First-principles data

Task: estimate the r²SCAN result for a Ga atom (with a share of the trapped electrons; neighbours O at 1.88, 1.91 and 1.93 Å; nearest metal In at 2.62 Å; 3.0 Å from the defect) at interstitial H (charge -1; as a hydroxyl; nearest metals Ga at 2.6 Å, Ga at 2.7 Å, Zn at 2.8 Å, In at 2.9 Å and In at 3.0 Å) in low-density amorphous InGaZnO₄ (5.53 g/cm³) (remark: a learned potential made the glass; metals trap two of the electrons, and in HSE06 such forms are almost never as stable as charge +1; includes a lasting rearrangement of the glass).
Answer: number of s electrons gained within the atom's sphere on introducing the defect 0.08